Simulation summary

* TaMnCo2 in Fm-3m, cubic: DFT-r2SCAN net magnetic moment μ 1.50 μB per atom
* ZrSeS in P3m1, trigonal: r2SCAN+rVV10 net magnetic moment μ 0.00 μB per atom
* Mg2VRh4Al in Fd-3m, cubic: DFT-r2SCAN net magnetic moment μ 0.00 μB per atom
* BaEuO2 in R-3m: DFT-r2SCAN (remark: the magnetic order is undecided) net magnetic moment μ 0.00 μB per atom
* calcium peroxide in I4/mcm, tetragonal: r2SCAN+rVV10 net magnetic moment μ 0.00 μB per atom
* Sb4TeSe5 in R-3m, rhombohedral: r2SCAN+rVV10 net magnetic moment μ 0.00 μB per atom
* RbWO3 in Pm-3m, cubic: DFT-r2SCAN (remark: the magnetic order is undecided) net magnetic moment μ 0.02 μB per atom
* Hf4Au2Zn in I4/mmm, tetragonal: DFT-r2SCAN net magnetic moment μ 0.00 μB per atom
* Bi2OSe2 in P4/nmm, tetragonal: r2SCAN+D4 net magnetic moment μ 0.00 μB per atom
* CsLi3Ba3Pt3 in P4/nmm, tetragonal: r2SCAN+rVV10 net magnetic moment μ 0.00 μB per atom
* HfMo6S14Cl12 in R-3m: r2SCAN+D4 net magnetic moment μ 0.00 μB per atom
* KBa3CuTe4 in R3m, rhombohedral: DFT-r2SCAN net magnetic moment μ 0.00 μB per atom
* Cs5LaBi4Te10 in C2/m, monoclinic: r2SCAN+rVV10 net magnetic moment μ 0.00 μB per atom
* W4Co15 in P63/m, hexagonal: DFT-r2SCAN net magnetic moment μ 0.58 μB per atom
* Ti4Mo2Tc3 in P-3m1, trigonal: DFT-r2SCAN net magnetic moment μ 0.00 μB per atom
* Cu2Hg3BeAl2Te8 in P-4, tetragonal: r2SCAN+rVV10 net magnetic moment μ 0.00 μB per atom
* Zr2Ti3N6 in P-1, triclinic: DFT-r2SCAN net magnetic moment μ 0.00 μB per atom
* BaCo2Si2 in I4/mmm, tetragonal: DFT-r2SCAN net magnetic moment μ 0.00 μB per atom
* AuAs11S12Br12 in P1, triclinic: HSE06+D3 (remark: the magnetic order is undecided) net magnetic moment μ 0.06 μB per atom
* Mn2PtAg in P4/mmm, tetragonal: DFT-r2SCAN net magnetic moment μ 0.00 μB per atom
* TaMo5HTe6I2 in P31, trigonal: DFT-r2SCAN net magnetic moment μ 0.00 μB per atom
* Ge4TeSe3 in P63mc: r2SCAN+rVV10 net magnetic moment μ 0.00 μB per atom
* Ta6NbPdSe in P4/nmm, tetragonal: r2SCAN+rVV10 net magnetic moment μ 0.00 μB per atom
* CuVO4 in P-1, triclinic: r2SCAN+U net magnetic moment μ 0.00 μB per atom
* Pt14CuGe in R3m, rhombohedral: DFT-PBEsol net magnetic moment μ 0.00 μB per atom
* NiSi3P4 in I-42m, tetragonal: DFT-r2SCAN net magnetic moment μ 0.00 μB per atom
* Pb3Bi24ThTe12Se12S4 in Cm: r2SCAN+rVV10 net magnetic moment μ 0.00 μB per atom
* Pt5Ga3 in Pmma, orthorhombic: DFT-r2SCAN net magnetic moment μ 0.00 μB per atom
* MgSc5N6 in C2/m: DFT-r2SCAN net magnetic moment μ 0.00 μB per atom
* Ba2NiIrO6 in P3m1, trigonal: r2SCAN+U (remark: the magnetic order is undecided) net magnetic moment μ 0.21 μB per atom
* La5Ga2Si2O4Cl2 in P-4m2, tetragonal: r2SCAN+rVV10 net magnetic moment μ 0.00 μB per atom
* Hg4Hf5N4 in R-3m: DFT-r2SCAN net magnetic moment μ 0.00 μB per atom